Crystal	Space group	System	Theory	Remark	Result	experiment
Al2Se3	Pna2_1	-1.6% axial strain in the [100] direction	DFT-HSE06	-	calculated Eg 1.94 eV	unstrained Al2Se3 (wurtzite, P63mc): band gap = 3.1 eV (298 K)
Ta5In3	Cmmm	in the Zr5In3 lattice	DFT-r2SCAN	-	⟨dNN⟩ 3.091 Å; ⟨dNN⟩ (Ta site, 12-fold coordination) 3.151 Å	-
LaFeAl4	Pmma	-	PET-OMat-S (machine-learned potential)	-	softest optical mode frequency at q = 0 (negative if unstable) 93.47 cm-1	-
Y2TaNbO8	P-1	-	DFT-PBEsol	-	mh* (harmonic average over directions) 1.764 m0	-
Fe3Pd	P2/m	-	RPA@PBEsol	doubtful: it includes the strain energy of another functional's geometry	heat of formation -0.05 eV per atom	-
InGa3Al4N8	P3m1	-	TASK	-	calculated smallest valence-to-conduction band gap at the same k-point 2.412 eV	-
CoNi7	Fm-3m	-1% biaxial strain in the (001) plane	MACE-MPA-0 (machine-learned potential)	-	mean atomic volume 10.8 A^3/atom	-
Pt3HgIn2	P4/mmm	(001) in-plane biaxial strain of +4.5%, no out-of-plane cell relaxation	DFT-r2SCAN	-	⟨dNN⟩ 2.896 Å; minimum first-shell coordination distance d_min of Pt 2.838 Å; longest Pt bond length in the first coordination shell 3.200 Å	-